DFT results

Task: estimate the PW6B95-D3(BJ)//ωB97X-D3(BJ) result for the gas-phase reaction MoOF4 + Si(NH2)(OSiH3)3 → MoO(NH2)F3 + SiF(OSiH3)3 (second reactant: a molecular model of an amino group on oxide; surface modeled: silicon oxynitride) (remark: not checked against measurements).
Answer: ΔH$_{rxn}$ at 298 K -39.4 kJ mol⁻¹

Q: What does rev-vdW-DF2 give for AlHCl2 adsorbed on Al-terminated γ-TiAl(110) (remark: this method missed its lab check on binding energies)?
A: The ΔG$_{ads}$ (harmonic approximation, 200 °C, 10 Pa) is -0.65 eV, the ΔG$_{ads}$ (harmonic approximation, 300 °C, 10 Pa) is -0.38 eV and the ΔG$_{ads}$ (harmonic approximation, 400 °C, 10 Pa) is -0.13 eV.